First-principles data

Ba3Ca3Bi2SbH3 [R32] / MACE-MPA-0 (machine-learned potential) / lowest zone-center optical phonon frequency (negative if imaginary) 40.35 1/cm
calcium indium oxide [Cmcm, orthorhombic] / PET-OMAD-S (machine-learned potential) / lowest zone-center optical phonon frequency (negative if imaginary) 48.61 1/cm / Tr(κL)/3 at 300 K 5.035 W/(m·K) / isotopically pure lattice thermal conductivity κ_pure at 300 K, averaged over x, y and z 5.047 W/(m·K)